Simulation summary

| compound | system | theory | remark | G(reactant complex) − G(separated reactants) at 25 °C [kJ mol⁻¹] | ΔG for forming the first intermediate, an adduct, from the separate reactants at 25 °C [kJ mol⁻¹] | Gibbs energy at 25 °C of the second transition state, where the silicon–oxygen bond forms, referenced to infinitely separated reactants [kJ mol⁻¹] | G$_{rel}$ of intermediate 2 (adduct, 25 °C, reference: reactants at infinite separation) [kJ mol⁻¹] | Gibbs energy of the third transition state relative to the separated reactants (Si-C breaks and H transfer, 25 °C) [kJ/mol] | Gibbs energy ΔG of the post-reactive complex relative to the reactants at infinite separation (25 °C) [kJ mol⁻¹] |
|---|---|---|---|---|---|---|---|---|---|
| Si–C scission (cluster: SiF$_{3}$-CH$_{3}$, model for: low-k SiCOH, etchant: aq. F⁻) | 4 additional explicit water molecules, 1 M etchant, associative mechanism | r²SCAN-D4/SMD//B3LYP-D4 | this method missed its lab check | 31.0 | -4.8 | 16.5 | 14.7 | 103.1 | -110.9 |